According to DFT-PBE, the (10-10) face of R8 Ge (3.6 Å thick hydrogen-passivated film) has a distance between the film's outermost nuclei other than H of 4.575 Å and a shortest distance between two atoms other than H of 2.428 Å.